First-principles data

## amorphous InGaZnO4 (a-InGaZnO4), H atom (neighbours In at 1.85 Å (which has 4 O), In at 1.97 Å (4 O); nearest O at 2.65 and 2.74 Å) at an O vacancy holding two H (charge +2; as one H on metal and a hydroxyl; the missing O was bonded to 2 In and 1 Zn; nearest metals In at 2.0 Å, In at 2.3 Å, Zn at 2.7 Å, Ga at 3.4 Å and Ga at 3.6 Å)
HSE06 on r²SCAN geometries results
remark: such values missed their lab check, which had only other elements; a learned potential made the glass; the structure isn't a minimum in HSE06
²H QCC (C_Q): 0.047 MHz
electric field gradient asymmetry parameter: 0.60